Computed values

* TaPt in P4/nmm, #129: DFT-PBEsol electronic density of states near the Fermi level (within about 0.4 eV) 0.505 states/eV per atom
* KH3Cu2P2O8F2 in C2/m, neutral P vacancy, 36-atom cell: SCAN+rVV10 net spin magnetization integrated over the cell 7.001 μB, highest spin moment of any atom 0.958 μB
* BaCaIr$_{2}$N$_{2}$ in P$\bar{4}$m2, #115, neutral $\mathrm{Ir_{i}}$, calculated in a cell of 24 atoms: HSE03 electronic density of states near the Fermi level (within about 0.4 eV) 0.239 states/eV per atom
* Zr$_{4}$FeCu$_{3}$ in P4/mmm, #123, neutral $\mathrm{V_{Cu}}$ (site 1 of 2), calculated in a cell of 32 atoms: DFT-PBEsol electronic density of states near the Fermi level (within about 0.4 eV) 1.033 states/eV per atom, spin polarization near the Fermi level 5.20 %, highest spin moment of any atom 0.764 μB
* Ru3Co in P-6m2, neutral Ru vacancy (next to 12 Ru), 36-atom cell: DFT (r2SCAN) (remark: doubtful) net spin magnetization integrated over the cell 15.66 μB
* HfPd$_{2}$Te$_{6}$ in P$\bar{3}$m1, #164, $\mathrm{Pt_{Pd}}$, 1 of 8 replaced: r2SCAN+D3(BJ)-ATM electronic density of states near the Fermi level (within about 0.4 eV) 0.447 states/eV per atom
* Nb$_{2}$Pt$_{3}$ in Fmmm, #69: DFT-PBEsol electronic density of states near the Fermi level (within about 0.4 eV) 0.605 states/eV per atom
* MnCoPt2Pd2Ni10 in I4/mmm: DFT (r2SCAN) electronic density of states near the Fermi level (within about 0.4 eV) 0.939 states/eV per atom, spin polarization near the Fermi level -59.50 %, highest spin moment of any atom 3.724 μB, formation energy referenced to the P4/mmm phases of CoPtPdNi$_{5}$ and MnPtPdNi$_{5}$ -4.975 meV per atom
* Sr$_{3}$Ag$_{8}$In$_{3}$ in C2/m, #12: r2SCAN+D3(BJ)-ATM electronic density of states near the Fermi level (within about 0.4 eV) 0.429 states/eV per atom
* Cr4FeAl6 in Immm: mBEEF (remark: not the ground state; doubtful: it includes the strain energy of another functional's geometry) formation energy referenced to the Immm phases of Fe$_{5}$Al$_{6}$ and Cr$_{5}$Al$_{6}$ -4.317 meV per atom
* Sn$_{7}$Si$_{9}$ in Cm, #8, $\mathrm{B_{Si}}$ (site 3 of 9), 1 of 27 replaced: DFT-PBEsol cell parameter a 7.173 Å, lattice parameter b 4.143 Å, length of lattice vector c 27.51 Å, mean dopant-site bond length (CN = 4) 2.225 Å, atomic volume change ΔΩ/Ω$_{0}$ -1.934 %
* Ga3NAsSb in Imm2, (100) surface, 3.7 Å film: DFT (LDA) electronic density of states near the Fermi level (within about 0.2 eV) 0.156 states/eV per atom
* CuMoO$_{4}$-III in P$\bar{1}$, #2, $\mathrm{Al_{Cu}}$, 1 of 4 replaced: r2SCAN+D3(BJ)-ATM (remark: not the ground state; doubtful: it includes the strain energy of another functional's geometry) substitution energy E$_{sub}$ -6.01 eV
* Ca2ZnNAs in P21/m, (010) surface, 5.7 Å film: hybrid DFT (HSE06) CBM depth below vacuum 2.62 eV
* Fr$_{4}$RbBr$_{5}$ in Immm, #71, (100) facet, d$_{slab}$ = 7.7 Å: hybrid DFT (HSE06) surface energy γ 0.17 J/m²
* Sc$_{3}$CoAl$_{5}$ in Amm2, #38, neutral $\mathrm{Co_{i}}$, calculated in a cell of 36 atoms: DFT (r2SCAN) electronic density of states near the Fermi level (within about 0.4 eV) 0.496 states/eV per atom
* YInSe$_{2}$ in R$\bar{3}$m, #166: PET-OMAD-S (machine-learned potential) V/N 27.2 Å³ per atom
* Ga3AlP2NAs in Pm: PET-OMAD-S (machine-learned potential) polycrystalline shear wave velocity 3.256 km s⁻¹, Debye temperature from elastic wave velocities 409.9 K
* Ti3In in Pm-3m, (111) surface, 9.5 Å film: vdW-DF3-opt2 electronic density of states near the Fermi level (within about 0.2 eV) 1.615 states/eV per atom
* MgSc$_{2}$Zn in P4mm, #99, (110) facet, d$_{slab}$ = 8.9 Å: HSEsol electronic density of states near the Fermi level (within about 0.2 eV) 0.629 states/eV per atom
* BaReF6 in R-3m, (11-20) surface, 11.2 Å film: DFT-PBEsol CBM depth below vacuum 4.24 eV
* La2ScPd4Sb3 in C222: DFT-PBEsol electronic density of states near the Fermi level (within about 0.4 eV) 0.530 states/eV per atom
* ZrNi$_{2}$Si$_{2}$ in I4/mmm, #139, $\mathrm{Pb_{Ni}}$, 1 of 10 replaced: SOGGA electronic density of states near the Fermi level (within about 0.4 eV) 0.449 states/eV per atom
* Y$_{4}$PtSe$_{2}$S in P2/m, #10: DFT-PBEsol electronic density of states near the Fermi level (within about 0.4 eV) 0.536 states/eV per atom
* Au$_{2}$In$_{2}$Bi in Cmc2$_{1}$, #36: DFT-PBEsol (remark: without LO-TO splitting) highest phonon wavenumber at q = 0 (without LO–TO splitting) 141 cm-1
* Ca$_{2}$AlSi in Amm2, #38, (010) facet, d$_{slab}$ = 15.5 Å: DFT (r2SCAN) surface energy γ 0.98 J/m²
* LaAuAsH in P3m1, #156: DFT-PBEsol C$_{44}$ 56.63 GPa, isotropic Poisson ratio (VRH) 0.269, aggregate compressional wave velocity V$_{P}$ 4.029 km s⁻¹, polycrystalline shear wave velocity 2.264 km s⁻¹, Debye temperature from elastic wave velocities 285.9 K
* C14 HfFe2 in P63/mmc, (10-10) surface, 12.6 Å film: DFT (r2SCAN) total magnetic moment per atom 1.34 μB/atom
* Ti$_{2}$CF$_{2}$, neutral $\mathrm{V_{C}}$ in a sheet, 45-atom supercell, referenced to the pure elements: DFT (LDA) (remark: doubtful: it includes the strain energy of another functional's geometry) ΔE$_{f}$ 3.21 eV
* Cr3GaC in Cmcm, (110) surface, 10.9 Å film: BEEF-vdW (remark: doubtful) electronic density of states near the Fermi level (within about 0.2 eV) 0.873 states/eV per atom, spin polarization near the Fermi level 9.17 %, highest spin moment of any atom 2.342 μB
* Ti$_{5}$Sn, (100)-cut slab, t ≈ 8 Å, outermost Ti atoms replaced with Hf: BEEF-vdW WF 4.37 eV
* LaGa$_{2}$ in P6/mmm, #191: DFT (r2SCAN) C$_{33}$ 116.6 GPa, C$_{44}$ 57.17 GPa, isotropic Poisson ratio (VRH) 0.186, aggregate compressional wave velocity V$_{P}$ 4.829 km s⁻¹, polycrystalline shear wave velocity 2.999 km s⁻¹, Debye temperature from elastic wave velocities 341.7 K